First-principles data

Crystal & Space group & Functional & Remark & E_f [eV/atom] & measured \\
\hline
Co2Ni5 & Immm & DFT (PBEsol) & - & 0.00 & - \\
Ge5Sn & P-62m & DFT (LDA) & - & 0.04 & - \\
InGaAl2N4 & Cm & AM05 & doubtful: it includes the strain energy of another functional's geometry & -0.85 & - \\
Ba2SrTi3O9 & Cmmm & RPBE & doubtful: it includes the strain energy of another functional's geometry & -2.89 & - \\
titanium orthosilicate & Pmc2_1 & DFT (PBEsol) & - & -2.95 & - \\
Ti3C2Si & P6_3/mmc & DFT (PBE) & - & -0.88 & - \\
PbBiGaTe4 & I-4m2 & PET-MAD-S 1.6 (machine-learned potential) & - & -0.15 & - \\
ordered W0.5Mo0.5S3 & P4/mmm & DFT (LDA) & - & -0.13 & - \\
ordered TlGaS0.5Se1.5 & P3m1 & PBE+D3(BJ) & - & -0.33 & - \\
zinc phosphide & Pn-3m & PET-OMat-S (machine-learned potential) & - & -0.02 & Zn3P2 (P42/nmc): formation enthalpy -159.1 kJ/mol (298 K) \\
InB2N2P & P3m1 & PET-OMAD-S (machine-learned potential) & - & -0.01 & - \\
Pb2Si3C4Ge & R3m & rev-vdW-DF2 & - & 0.46 & - \\
K2NiS2O6 & R-3m & PBE+U & - & -1.86 & - \\
CdGa2Pb2 & Cmmm & DFT (PBE) & doubtful: it includes the strain energy of another functional's geometry & 0.18 & - \\
WCrO6 & P4cc & DFT (PBEsol) & - & -1.84 & - \\
KVAs & P4/nmm & DFT (r2SCAN) & doubtful: it includes the strain energy of another functional's geometry & -0.46 & - \\